MoTe2O7 (Pmn21)
functional: r2SCAN+rVV10
E_f: -1.5 eV atom⁻¹